* Sr4Au3Sb (I4/mmm), under biaxial strain of +2% in the (001) plane: r²SCAN volume 29.9 Å³ per atom
* Ag3SF2 (Immm): r²SCAN volume 15.9 Å³ per atom
* CoSi4O10 (P4/ncc): r²SCAN+D3(BJ) volume 12.9 Å³ per atom
* Y2Fe2O5 (P42/m): GGA-PBEsol volume 11.3 Å³ per atom